DFT results

formula & case & functional & remark & result \\
\hline
Ce-doped t-Hf$_{0.5}$Zr$_{0.5}$O$_2$ (P42/nmc, 6.25% Ce on cation sites) & epitaxially strained to the (111) plane of the polar phase at -1% biaxial strain, in its own lowest-energy orientation, single Hf$_{15}$Zr$_{15}$Ce$_2$O$_{64}$ SQS & r2SCAN+rVV10 & - & effective coordination number of Ce 7.6; mean bond length of Ce 2.291 Å; effective coordination number of Hf 6.6; mean bond length of Hf 2.138 Å; effective coordination number of Zr 6.7; mean bond length of Zr 2.155 Å \\
tetragonal (P42/nmc) ZrO2 with Ce on 6.25% of the cation sites & clamped to the polar phase's (001) plane at -1% biaxial strain, in its own lowest orientation, one quasi-random Zr30Ce2O64 cell & r2SCAN+rVV10 & - & effective coordination number of Ce 7.5; mean bond length of Ce 2.286 Å; effective coordination number of Zr 6.7; mean bond length of Zr 2.153 Å; effective coordination number of O 3.3; mean bond length of O 2.160 Å \\
tetragonal (P42/nmc) HfO2 with Ce on 6.25% of the cation sites & clamped to the polar phase's (111) plane at +3% biaxial strain, in its own lowest orientation, one quasi-random Hf30Ce2O64 cell & r2SCAN+rVV10 & the tetragonal cell is distorted, and is tetragonal only on average & effective coordination number of Ce 7.1; mean bond length of Ce 2.291 Å; effective coordination number of Hf 6.4; mean bond length of Hf 2.132 Å; effective coordination number of O 3.3; mean bond length of O 2.140 Å \\
tetragonal (P42/nmc) ZrO2 with Ce on 12.5% of the cation sites & clamped to the polar phase's (001) plane at 0% biaxial strain, in its own lowest orientation, one quasi-random Zr28Ce4O64 cell & r2SCAN+rVV10 & - & effective coordination number of Ce 7.4; mean bond length of Ce 2.296 Å; effective coordination number of Zr 6.4; mean bond length of Zr 2.154 Å; effective coordination number of O 3.2; mean bond length of O 2.169 Å \\